Compound; Symmetry; Case; Functional; Remark; Result; observed
tetragonal ZrOS; P4/nmm; neutral O vacancy, 24-atom cell, from the pure elements; PBEsol; doubtful: it includes the strain energy of another functional's geometry; defect formation energy 4.78 eV; -
CdZn2O3; R3; -; PBE0; -; "calculated widest gap near the Fermi level 2.478 eV; calculated gap between filled and empty levels 2.478 eV"; -
PtAgCu3; R3m; -; PBE; -; calculated band gap 0.00 eV; -
PdAg3Co10; Pm; -; PBE; -; net moment 1.23 μB per atom; -
CaAg; Cmcm; (100) surface, 4.0 Å film; PET-OMAD-S (machine-learned potential); -; surface energy 0.68 J/m²; -
PdSeS; P2_1/c; Pd_{Se}^{0} defect, 24 atoms per supercell, pure elements as reference; rVV10; -; defect formation energy 1.18 eV; -
TiGeO4; Cmmm; neutral O vacancy (next to 2 Ge and 1 Ti), 24-atom cell; PBE; -; "mean outward shift of the defect site's first shell of neighbours 0.044 Å; largest shift of a host atom 0.287 Å"; -
TaSiC2(11-20) surface; R3m; slab thickness = 8.0 Å; PBE; -; surface energy 1.82 J/m²; -
Sn2Co; -; film with its surfaces parallel to the (101) planes, thickness ~8 Å, Bi replacing the outermost Sn atoms; PW91; -; calculated band gap 0.00 eV; -
zinc-blende Si0.5Ge0.5(110) surface; -; H-capped slab of thickness 13.7 Å; PBEsol; -; "distance between the film's outermost nuclei other than H 11.70 Å; shortest distance between two atoms other than H 2.383 Å"; -
W2Mo5; C2/m; -; PBE; without LO-TO splitting; top optical phonon 244 cm⁻¹; -
ordered Zr0.25Ti0.75O2; P1; V_{O}^{0} defect (site 8 of 8), 24 atoms per supercell, pure elements as reference; SevenNet-l3i5+D3(BJ) (machine-learned potential); -; defect formation energy 5.33 eV; -
BiSbTe3; -; Sb_{Bi}^{0} defect in a sheet, cell size N_atoms = 35; PBEsol+D3(BJ); -; electron affinity 4.56 eV; -
ordered PtGe0.5Si0.5(010) surface; P2_1/m; slab thickness = 7.3 Å; RPBE; -; density of states within about 0.2 eV of the Fermi level 0.400 states/eV per atom; -
ilmenite NiTiO3; R-3; (0001) surface, 9.0 Å film; PBEsol; not the ground state; net moment 0.40 μB per atom; -
Ti; -; film with its surfaces parallel to the (111) planes, thickness ~14 Å, Nb replacing the outermost Ti atoms; PBE; -; "mean distance to the nearest neighbour 2.876 Å; height between the outermost atoms 11.92 Å; distance from a replaced site to the nearest atom of the rest of the film 2.942 Å"; -
PdSr2O3; Immm; -; PBE; -; calculated smallest direct gap 0.524 eV; -
Pb2SeSO6; Pm; -; WC; -; mean electron mass 0.58 electron masses; -
Al3Ga2InP6; P31m; -; PET-MAD-S 1.6 (machine-learned potential); -; "shear modulus (Hill average) 44.94 GPa; Young's modulus (Hill average) 113.1 GPa; highest zone-centre vibration of the computed cell 420.1 cm⁻¹; energy of mixing from InAlP2 and GaAlP2 in the P3m1 structure -5.363 meV/atom; Poisson's ratio (Hill average) 0.258; Vickers hardness (empirical estimate) 6.786 GPa"; -
Al; Fm-3m; -; LDA; -; bulk modulus 83 GPa; bulk modulus = 72.2 GPa (300 K)
Cu2STe; P4mm; -; PBE+D3(BJ); -; "lattice constant a 3.679 Å; lattice constant c 5.414 Å; density 6.497 g/cm³; mean distance to the nearest neighbour 2.374 Å; mean spacing of the layers 5.414 Å"; -
CdPtF6; R-3; neutral Cd interstitial, 32-atom cell, from the pure elements; LDA; doubtful: it includes the strain energy of another functional's geometry; defect formation energy -0.75 eV; -
ordered SnS1.75Se0.25; P3m1; As_{S} defect (site 7 of 7), 1 in every 21 substituted; PET-OMAD-S+D3(BJ) (machine-learned potential); -; substitution energy 1.72 eV; -
Pt2Mo-type Ni2V(001) surface; Immm; slab thickness = 3.7 Å; PBEsol; doubtful: it includes the strain energy of another functional's geometry; surface energy 3.14 J/m²; -
Ge3Si; P63mc; -; TPSS; doubtful: it includes the strain energy of another functional's geometry; energy of formation 0.03 eV per atom; -
tetragonal Pt2Si(100) surface; -; slab thickness = 3.9 Å; PBEsol; -; work function 5.42 eV; Pt2Si (I4/mmm): work function = 5.6 eV (approximate mid-value of reported values)
SrHfO3; Imma; -; HSE06; -; calculated band gap 5.50 eV; SrHfO3 (cubic perovskite, Pm-3m): band gap = 6.1 eV
ordered Ge1.5Si1.5N4; P-6; C_{N} defect (next to 3 Ge), 1 in every 16 substituted; LDA; doubtful: it includes the strain energy of another functional's geometry; substitution energy 3.58 eV; -
Mg3PAs; Pm; Al_{Mg} defect (site 2 of 3), 1 in every 18 substituted; PBE; -; "calculated widest gap near the Fermi level 1.254 eV; calculated gap between filled and empty levels 0.000 eV"; -
Zr2Cu(110) surface; C2/m; slab thickness = 12.0 Å; r²SCAN+D3(BJ)-ATM; -; density of states within about 0.2 eV of the Fermi level 1.009 states/eV per atom; -
InSc2; P6_3/mmc; -; PBE+D2; -; density of states within about 0.2 eV of the Fermi level 1.373 states/eV per atom; -
ordered Cd0.5Zn0.5Se0.5Te0.5; R3m; -; PBE; -; "lattice constant a 4.349 Å; lattice constant c 21.61 Å"; -